Simulation summary

low-density amorphous InGaZnO4 (4.75 g/cm³), In atom (with a share of the trapped electrons; neighbours O at 2.11, 2.11 and 2.17 Å; nearest metal Ga at 2.68 Å; 1.59 Å from the defect) at an O vacancy (charge 0; the missing O was bonded to 1 In and 2 Ga; nearest metals In at 1.6 Å, Ga at 1.6 Å, Ga at 2.5 Å, Ga at 3.3 Å and Ga at 3.6 Å) by r2SCAN ΔSCF (remark: not checked against measurements; a learned potential made the glass; includes a lasting rearrangement of the glass) → core-level In 3d binding-energy shift (relative to its element's mean in the defect-free film) -0.49 eV
am-In2O3, In atom (with a share of the trapped electrons; neighbours O at 2.12, 2.17, 2.23 and 2.30 Å; nearest metal In at 3.02 Å; 2.59 Å from the defect) at interstitial H (charge -1; as a hydroxyl; nearest metals In at 2.6 Å, In at 2.7 Å, In at 2.7 Å, In at 2.8 Å and In at 2.9 Å) by LAK ΔSCF on r2SCAN geometries (remark: not checked against measurements; a learned potential made the glass; it may ionize in a larger cell; metals trap two of the electrons, and in HSE06 such forms are almost never as stable as charge +1; without the cell's charged background, about 0.2 eV higher per unit of positive charge) → core-level In 3d binding-energy shift (relative to its element's mean in the defect-free film) -0.51 eV